Calculated properties

r2SCAN gives Sc2N (space group I41/amd) a calculated band gap of 0.00 eV.
HSE06 gives CaZr2Ir2 (space group I4/mmm) a volume of 22.3 Å³/atom.
PBEsol gives RbIrS2 (space group R-3m) a volume of 20.4 Å³/atom.
PBEsol predicts that TiIrMgAl (space group F-43m) has a lowest optical phonon at the zone centre (negative if imaginary) of 174.4 cm⁻¹, a mean lattice thermal conductivity at 300 K of 10.07 W/(m K) and a mean lattice thermal conductivity at 300 K with a single isotope of each element of 10.20 W/(m K).
LDA gives RhBr3 (space group C2/m) (under an applied pressure of 4 GPa) a lowest optical phonon at the zone centre (negative if imaginary) of 76.40 cm⁻¹.
HSE06 gives BaAg2SiS3Se (space group P1) (remark: doubtful) a calculated band gap of 1.84 eV.
PBEsol predicts that SnGeSi2O8 (space group P2/m) (remark: without LO-TO splitting) has a highest zone-center phonon frequency of 892 cm-1.
BEEF-vdW gives RbSrMgIn (space group F-43m) (at the lattice parameters of BaSrMgIn) a density of states within about 0.2 eV of the Fermi level of 0.944 states/eV per atom and a mean Fermi velocity of 4.105 10⁵ m/s.
r2SCAN predicts that delafossite CuScO2 (space group R-3m) has a mean lattice thermal conductivity at 300 K of 25.57 W/(m K), a lattice thermal conductivity across the c axis at 300 K of 21.61 W/(m K), a lattice thermal conductivity along the c axis at 300 K of 33.49 W/(m K) and a mean lattice thermal conductivity at 300 K with a single isotope of each element of 26.23 W/(m K).
HSE06 gives GaBP2 (space group P3m1) (+3% biaxial strain in the (0001) plane) a lattice constant a of 3.610 Å, a lattice constant c of 11.76 Å, a density of 3.564 g/cm³, a mean distance to the nearest neighbour of 2.120 Å, a shortest distance from P to its first shell of neighbours of 1.979 Å and a longest distance from P to its first shell of neighbours of 2.359 Å.
PBEsol gives ordered KLiSe0.5S0.5 (space group Imma) a mean electron effective mass of 0.30 m_e.
Measurements on Pt (Fm-3m) find a bulk modulus of 273 GPa (300 K, isothermal, fitted with high-temperature data, X-ray diffraction compression). PBEsol gives Pt (space group P63/mmc) a bulk modulus of 288 GPa.